Relaxed structures from a DFT study of these cases:
- bulk polar (Pca21) Hf0.5Zr0.5O2; ordered alloy, stress-free
- bulk bcc Mo; stress-free
- a shorted capacitor of polar (Pca21) Hf0.5Zr0.5O2 (001) between Mo(110) electrodes; 8 cation planes thick, ordered alloy, bcc Mo strained to fit the film, abrupt single-domain model

They can include metastable forms, forms that only their symmetry keeps from distorting, and reference structures, such as a clean host or a free molecule. Many lattices were held, and may come from another functional. Learned potentials proposed many of the starting structures, and made any amorphous part.

A periodic stack of film and electrode (24 Hf, 55 Mo, 97 O and 24 Zr atoms), relaxed in r2SCAN+rVV10 with its third lattice vector free:
200
Lattice="5.2453 0 0 0.0046 15.1053 0 1.315 2.6955 31.7166" pbc="T T T"
Hf 5.157 4.976 0.016
O 3.424 5.984 0.633
O 3.36 10.995 0.661
O 3.483 0.972 0.797
O 0.727 11.609 0.8
O 0.888 6.51 0.879
O 1.414 3.812 1.098
O 4.089 3.608 1.205
O 4.019 8.573 1.156
O 1.372 9.04 1.176
O 3.928 13.572 1.223
O 1.3 14.167 1.18
Zr 2.72 5.062 2.393
Hf 0.159 7.692 2.489
Zr 2.752 10.058 2.452
Hf 0.136 12.709 2.498
Zr 2.772 15.035 2.502
Hf 5.329 2.696 2.562
O 1.849 1.669 3.071
O 4.51 0.985 3.241
O 4.489 6.01 3.19
O 4.508 11.047 3.231
O 1.9 11.744 3.217
O 1.889 6.69 3.258
O 3.78 3.658 3.706
O 1.139 4.042 3.701
O 3.816 8.68 3.723
O 1.176 9.065 3.735
O 1.185 14.094 3.75
O 3.839 13.706 3.764
Zr 2.415 2.647 4.992
Hf 5.021 5.032 5.006
Zr 2.427 7.707 5.032
Hf 5.039 10.034 5.014
Zr 2.422 12.719 5.041
Hf 5.044 15.057 5.029
O 3.26 0.936 5.677
O 0.644 1.679 5.675
O 3.286 5.99 5.713
O 0.647 6.706 5.73
O 3.291 11.015 5.729
O 0.656 11.729 5.745
O 3.986 3.628 6.244
O 1.349 4.032 6.24
O 3.998 8.671 6.28
O 1.349 9.073 6.28
O 3.99 13.7 6.291
O 1.347 14.104 6.285
Hf 5.375 2.675 7.522
Zr 2.748 5.01 7.538
Hf 5.378 7.703 7.551
Zr 2.753 10.047 7.56
Hf 5.38 12.741 7.557
Zr 2.756 15.087 7.559
O 4.537 0.957 8.204
O 1.897 1.714 8.182
O 4.52 5.999 8.233
O 1.898 6.737 8.213
O 4.517 11.049 8.279
O 1.89 11.758 8.256
O 3.825 3.632 8.786
O 1.175 4.048 8.787
O 3.824 8.675 8.816
O 1.183 9.076 8.814
O 3.83 13.707 8.813
O 1.186 14.11 8.813
Zr 2.401 2.669 10.066
Hf 5.026 5.001 10.063
Zr 2.411 7.682 10.082
Hf 5.045 10.031 10.074
Zr 2.43 12.738 10.094
Hf 5.039 15.079 10.07
O 3.242 0.917 10.677
O 0.62 1.702 10.712
O 3.254 5.958 10.717
O 0.616 6.731 10.733
O 3.311 11.027 10.808
O 0.666 11.715 10.82
O 3.964 3.626 11.323
O 1.321 4.059 11.323
O 3.996 13.697 11.339
O 1.345 14.108 11.328
O 3.993 8.676 11.35
O 1.345 9.074 11.353
Hf 5.377 2.692 12.585
Zr 2.753 4.999 12.611
Hf 5.379 7.69 12.599
Zr 2.76 10.024 12.609
Hf 5.4 12.746 12.605
Zr 2.757 15.123 12.588
O 1.929 1.768 13.156
O 4.544 5.966 13.215
O 1.924 6.782 13.183
O 4.584 16.023 13.16
O 1.915 11.756 13.279
O 4.46 11.118 13.527
O 3.882 13.717 13.85
O 1.235 14.102 13.836
O 3.837 3.603 13.86
O 1.185 4.076 13.867
O 3.844 8.677 13.886
O 1.202 9.093 13.906
Zr 2.353 2.7 15.135
Hf 4.978 4.99 15.127
Zr 2.367 7.609 15.127
Zr 2.536 12.735 15.088
Hf 5.026 15.117 15.064
Hf 5.045 9.952 15.173
O 3.188 16.002 15.535
O 5.807 1.746 15.598
O 3.149 5.856 15.596
O 5.788 6.753 15.699
O 1.003 11.538 15.806
O 1.328 14.016 16.259
O 3.875 3.578 16.424
O 1.168 4.099 16.44
O 3.863 8.653 16.387
O 3.774 11.27 16.367
O 3.969 13.793 16.446
O 1.279 8.996 16.528
Hf 5.415 12.629 17.374
Hf 5.31 2.658 17.615
Zr 2.666 15.194 17.551
Zr 2.708 4.818 17.718
Hf 5.261 7.699 17.678
Zr 2.733 9.939 17.702
O 1.977 1.973 17.865
O 4.563 15.936 17.967
O 4.042 6.211 18.083
O 1.4 6.349 18.442
O 1.609 11.479 18.425
O 1.141 14.033 18.675
Mo 1.963 2.3 20.022
Mo 5.878 10.348 20.063
Mo 4.677 15.97 20.077
Mo 4.28 3.584 20.202
Mo 1.37 4.956 20.175
Mo 3.962 6.319 20.204
Mo 1.266 7.699 20.166
Mo 3.642 9.035 20.183
Mo 2.978 11.837 20.165
Mo 5.219 13.189 20.302
Mo 2.374 14.582 20.32
Mo 5.791 2.873 22.293
Mo 2.916 4.264 22.328
Mo 5.339 5.641 22.317
Mo 2.473 7.011 22.322
Mo 4.884 8.372 22.327
Mo 2.009 9.78 22.297
Mo 4.407 11.121 22.299
Mo 1.505 12.467 22.315
Mo 3.874 13.876 22.342
Mo 0.994 15.282 22.314
Mo 3.388 16.647 22.305
Mo 1.968 2.209 24.478
Mo 4.353 3.575 24.505
Mo 1.496 4.921 24.51
Mo 3.907 6.297 24.543
Mo 1.053 7.712 24.48
Mo 3.437 9.103 24.472
Mo 5.805 10.44 24.49
Mo 2.941 11.802 24.501
Mo 5.318 13.173 24.509
Mo 2.428 14.557 24.501
Mo 4.808 15.939 24.489
Mo 2.481 7.118 26.566
Mo 5.754 2.851 26.702
Mo 2.919 4.216 26.739
Mo 5.327 5.589 26.707
Mo 4.813 8.402 26.665
Mo 1.973 9.799 26.737
Mo 4.335 11.128 26.73
Mo 1.461 12.476 26.733
Mo 3.845 13.828 26.661
Mo 6.281 15.219 26.657
Mo 3.421 16.58 26.658
O 2.094 5.762 28.05
Mo 3.446 8.951 28.745
Mo 4.768 15.756 28.735
Mo 2.037 17.273 28.739
Mo 3.966 6.072 28.828
Mo 5.241 13.23 28.797
Mo 6.114 7.902 28.87
Mo 2.923 11.927 28.933
Mo 2.314 14.491 28.931
Mo 4.538 3.392 29.016
Mo 5.806 10.265 29.03
Mo 1.562 4.408 29.463
O 2.615 7.549 30.119
O 4.708 11.86 30.34
O 5.287 6.546 30.362
O 2.003 16.028 30.462
O 4.571 16.903 30.508
O 1.953 11.035 30.576
O 2.1 4.261 31.505
Zr 3.981 5.242 31.611
Zr 3.761 10.355 31.622
Hf 6.28 17.557 31.573
Hf 6.365 12.68 31.664
Zr 3.672 15.36 31.676
